tetragonal (P42/nmc) Hf$_{0.5}$Zr$_{0.5}$O$_{2}$ co-doped with 6.25 at.% Si and 6.25 at.% Ce (cation basis), stress-free, one quasi-random Hf14Zr14Si2Ce2O64 cell by DFT-PBEsol (remark: the same calculation in r2SCAN+rVV10 missed its lab check; the tetragonal cell is distorted, and is tetragonal only on average) => energy relative to the polar Pca21 phase -61.3 meV per formula unit
the gas-phase dissociative ionization e⁻ + Co(CO)2(NO)(PMe3) → Co(CO)2(NO)⁺ + PMe3 + 2 e⁻ by r2SCAN-D4//ωB97X-D3(BJ) (remark: not checked against measurements) => thermochemical threshold energy at 0 K 10.31 eV